According to GGA-PBEsol, a cobalt atom occupying an aluminum lattice site in 211 MAX phase Ta2AlC (1 of 8 replaced) has a ΔE_sub of 1.50 eV. According to HSE, a hafnium atom occupying a titanium lattice site in In1 S1 Ti2 (No. 166) (1 of 14 replaced) has a ΔE_sub of 0.12 eV. At the r2SCAN+SOC level, a lead atom occupying an arsenic lattice site in As1 Cu3 Te4 (No. 31) (1 of 4 replaced) (remark: doubtful: it includes the strain energy of another functional's geometry) shows a ΔE_sub of -0.52 eV. At the r²SCAN level, a zinc atom occupying a silicon lattice site (site 3 of 3) in Ge1 Pd4 Si3 (No. 6) (1 of 12 replaced) shows a ΔE_sub of -0.38 eV.